{"formula": "Ti3TaW4", "sg": "Cmm2", "case": "(100) surface, 7.9 Å film", "xc": "HISS", "remark": "doubtful: it includes the strain energy of another functional's geometry", "surface energy σ [J/m^2]": 3.1}
{"formula": "AgZn₄(001)", "sg": "No. 71", "case": "t_film = 6.8 Å", "xc": "DFT (r2SCAN)", "surface energy σ [J/m^2]": 1.2}
{"formula": "Li9BiSb2", "sg": "Immm", "case": "(001) surface, 20.8 Å film", "xc": "WC", "remark": "doubtful: it includes the strain energy of another functional's geometry", "surface energy σ [J/m^2]": 0.6}
{"formula": "Ag₃Al(11-20)", "sg": "No. 187", "case": "t_film = 8.7 Å", "xc": "BLYP", "remark": "doubtful: it includes the strain energy of another functional's geometry", "surface energy σ [J/m^2]": 0.4}
{"formula": "wolframite-type MgMoO4", "sg": "P2/c", "case": "(001) surface, 9.8 Å film", "xc": "r2SCAN+rVV10", "surface energy σ [J/m^2]": 1.2}
{"formula": "Rb2GeBr2I2", "sg": "I4/mmm", "case": "(001) surface, 9.1 Å film", "xc": "PET-OMat-S+D3(BJ) (machine-learned potential)", "surface energy σ [J/m^2]": 0.1}
{"formula": "LiTaRuSi(110)", "sg": "No. 216", "case": "t_film = 19.1 Å", "xc": "rev-vdW-DF2", "remark": "doubtful: it includes the strain energy of another functional's geometry", "surface energy σ [J/m^2]": 2.4}
{"formula": "Sc₃NiZn₂(101)", "sg": "No. 123", "case": "t_film = 12.3 Å", "xc": "SG4", "remark": "doubtful: it includes the strain energy of another functional's geometry", "surface energy σ [J/m^2]": 1.6}
{"formula": "Pd2AuTe6", "sg": "P-31m", "case": "(10-10) surface, 12.3 Å film", "xc": "hybrid DFT (HSE06)", "remark": "doubtful: it includes the strain energy of another functional's geometry", "surface energy σ [J/m^2]": 0.6}
{"formula": "ZrMnPt₂(100)", "sg": "No. 139", "case": "t_film = 8.0 Å", "xc": "DFT-PBEsol", "surface energy σ [J/m^2]": 2.2}
{"formula": "Zn3Al", "sg": "P4/mmm", "case": "(110) surface, 11.8 Å film", "xc": "r2SCAN+D3(BJ)", "surface energy σ [J/m^2]": 1.4}
{"formula": "PbHfO₃(110)", "sg": "No. 12", "case": "t_film = 14.9 Å", "xc": "DFT (r2SCAN)", "surface energy σ [J/m^2]": 0.6}